1. titanium bismuth antimonide (TiBi2Sb) (No. 36): HSE06 volume 24.8 Å³/atom
2. FePd4Ni4 (I4/mmm): PET-OMat-S (machine-learned potential) (remark: without LO-TO splitting) highest zone-center phonon 240 cm-1
3. hafnium tantalum tungsten nitride (HfTaWN3) (No. 156): PET-OMAD-S (machine-learned potential) elastic constant C44 187.3 GPa, Poisson's ratio (Hill average) 0.356, longitudinal speed of sound in a polycrystal 5.566 km/s, transverse speed of sound in a polycrystal 2.631 km/s, elastic Debye temperature 401.9 K
4. NaLiZnO2 (P3m1), -2.4% uniaxial strain along [0001]: PBEsol volume 10.7 Å³/atom